DFT results

With time-dependent r2SCAN, we obtain for hexagonal diamond elemental silicon in P6_3/mmc, #194 a main EELS peak energy (TDDFT) of 17.0 eV.
With time-dependent r2SCAN, we obtain for inverse perovskite Ca3TlN a main EELS peak energy (TDDFT) of 12.4 eV.
With time-dependent r2SCAN, we obtain for Gd3Ir7B2 in R-3m, #166 a main EELS peak energy (TDDFT) of 34.0 eV.
With time-dependent r2SCAN, we obtain for chalcopyrite cadmium silicon diarsenide a main EELS peak energy (TDDFT) of 15.7 eV.
With time-dependent r2SCAN, we obtain for RuSi4P4 in P1, #1 a main EELS peak energy (TDDFT) of 19.8 eV.
With time-dependent r2SCAN, we obtain for RhAl5 in I4/mcm, #140 a main EELS peak energy (TDDFT) of 16.6 eV.
Calculations on Cs2IrOCl5 in I4mm, #107 with time-dependent LDA yield a main EELS peak energy (TDDFT) of 22.6 eV.
With time-dependent r2SCAN, we obtain for Ca2LuRuO6 in P21/c a main EELS peak energy (TDDFT) of 37.6 eV.
Calculations on CaV4S8 in F-43m, #216 with time-dependent LDA yield a main EELS peak energy (TDDFT) of 20.9 eV.
Calculations on Mo3Zn2N in P4_132, #213 with time-dependent r2SCAN yield a main EELS peak energy (TDDFT) of 23.9 eV.
Calculations on LiCuAl2Se4 in I-4, #82 with time-dependent r2SCAN yield a main EELS peak energy (TDDFT) of 16.8 eV.
Calculations on Ti2CN in P4/mmm, #123 with time-dependent r2SCAN yield a main EELS peak energy (TDDFT) of 24.7 eV.
With time-dependent r2SCAN, we obtain for AlCr4Se8 in F-43m a main EELS peak energy (TDDFT) of 19.7 eV.
Calculations on W2AlB2 in P4/mbm, #127 with time-dependent r2SCAN yield a main EELS peak energy (TDDFT) of 24.4 eV.
With time-dependent r2SCAN, we obtain for Pr3Cu4Si4 in Immm, #71 a main EELS peak energy (TDDFT) of 15.5 eV.
With time-dependent r2SCAN, we obtain for Ba3MoO6 in P2_1/c, #14 a main EELS peak energy (TDDFT) of 28.2 eV.
With time-dependent r2SCAN, we obtain for AuCrS2 in R-3m, #166 a main EELS peak energy (TDDFT) of 21.9 eV.
Calculations on K3LiIrO4 in C2/c with time-dependent LDA yield a main EELS peak energy (TDDFT) of 30.3 eV.
With time-dependent r2SCAN, we obtain for MgCr4Se8 in F-43m, #216 a main EELS peak energy (TDDFT) of 19.5 eV.
Calculations on Sr2MnS3 in Pnma, #62 with time-dependent r2SCAN yield a main EELS peak energy (TDDFT) of 16.7 eV.
Calculations on Li2Sm2Si3 in Cmcm with time-dependent LDA yield a main EELS peak energy (TDDFT) of 15.1 eV.
Calculations on tetragonal silicon(IV) sulfide with time-dependent r2SCAN yield a main EELS peak energy (TDDFT) of 20.0 eV.
Calculations on CuMn2S4 in Fd-3m, #227 with time-dependent r2SCAN yield a main EELS peak energy (TDDFT) of 21.7 eV.
Calculations on ordered CuBSe0.5S1.5 in C2, #5 with time-dependent r2SCAN yield a main EELS peak energy (TDDFT) of 21.9 eV.
With time-dependent r2SCAN, we obtain for NbRhSb in F-43m, #216 a main EELS peak energy (TDDFT) of 19.7 eV.
With time-dependent r2SCAN, we obtain for VRh4Pt4 in I4/mmm, #139 a main EELS peak energy (TDDFT) of 33.8 eV.
With time-dependent r2SCAN, we obtain for Heusler Ni2MnSb in Fm-3m, #225 a main EELS peak energy (TDDFT) of 19.6 eV.
Calculations on MoCr2B4 in Immm, #71 with time-dependent r2SCAN yield a main EELS peak energy (TDDFT) of 25.5 eV.
Calculations on Zn(SCN)2 in C2/m, #12 with time-dependent r2SCAN yield a main EELS peak energy (TDDFT) of 19.9 eV.
Calculations on TiMoN2 in P63/mmc with time-dependent r2SCAN yield a main EELS peak energy (TDDFT) of 27.2 eV.
With time-dependent r2SCAN, we obtain for AgHg2AlS4 in I-42m, #121 a main EELS peak energy (TDDFT) of 17.8 eV.
With time-dependent r2SCAN, we obtain for Na2BaSi2O6 in P2_1, #4 a main EELS peak energy (TDDFT) of 25.4 eV.